Calculated properties

Formula & Case & Theory & q$_{Bader}$ of the reacting W atom at the transition state [e] & q$_{Bader}$ of the reacting C atom at the transition state [e] & q$_{Bader}$ of the reacting H atom at the transition state [e] \\
\hline
clean (110) surface of tungsten & reaction Hf(MeCp)2Me2 → C14H19Hf* + H* (by C-H scission; Hf(MeCp)2Me2 = dimethylbis(methylcyclopentadienyl)hafnium) at a full inhibitor layer of aniline (bound by aniline → C6H6N* + ½ H2; 2.7 per nm²), less one molecule per cell,, A = 1.48 nm² per cell & r2SCAN+rVV10 & 0.23 & -0.36 & -0.12 \\